DFT results

With DFT-LDA, we obtain for rhombohedral sulfur (R3̄) (at 2 GPa) a lowest optical phonon frequency at Γ (imaginary shown as negative) of 137.3 1/cm.
Calculations on Cd₃Hg₂Se₅ (I4̄m2) (+1% uniaxial strain along [100]) with Stillinger-Weber (force field) yield a lowest optical phonon frequency at Γ (imaginary shown as negative) of 43.62 1/cm.
Calculations on MoRh₂Al (P4/mmm) with r2SCAN meta-GGA yield a lowest optical phonon frequency at Γ (imaginary shown as negative) of 143.0 1/cm.
Calculations on Cu4ZrS4 (I-42m) with r2SCAN+D3(BJ) yield a lowest optical phonon frequency at Γ (imaginary shown as negative) of 59.62 1/cm, a ⟨ε∞⟩ of 8.223, a zero-frequency electronic refractive index (directional average) of 2.868 and an optical anisotropy Δn (ne − no) of -0.048.
Calculations on ScPdPtZn (F4̄3m) with HSE06 hybrid DFT yield a lowest optical phonon frequency at Γ (imaginary shown as negative) of 97.29 1/cm.
With EAM (force field), we obtain for MoPt₂Co (P4/mmm) a lowest optical phonon frequency at Γ (imaginary shown as negative) of 73.77 1/cm.
Calculations on In3GaSe2S2 (R3m) (+3% uniaxial strain along [11-20]) with PET-OMat-S+D3(BJ) (machine-learned potential) yield a lowest optical phonon frequency at Γ (imaginary shown as negative) of 19.56 1/cm.
With MACE-MPA-0 (machine-learned potential), we obtain for Ni₂Te (P6₃/mmc) a lowest optical phonon frequency at Γ (imaginary shown as negative) of 89.67 1/cm.